## amorphous In-Ga-Zn oxide (In:Ga:Zn = 1:3:6), Zn atom (bonded to 4 O and 1 H; to 4 O without the defect; 1.87 Å from the defect) at an O vacancy holding one H (charge -1; as H on metal; the missing O was bonded to 2 Ga and 1 Zn; nearest metals Ga at 1.7 Å, Zn at 1.9 Å, Ga at 2.5 Å, Zn at 3.2 Å and Ga at 3.3 Å)
HSE06 on r2SCAN geometries results
remark: such values missed their lab check; a learned potential made the glass; it may ionize in a larger cell; metals trap two of the electrons, and in HSE06 such forms are almost never as stable as charge +1
electric quadrupole interaction constant C_Q(⁶⁷Zn): -26.0 MHz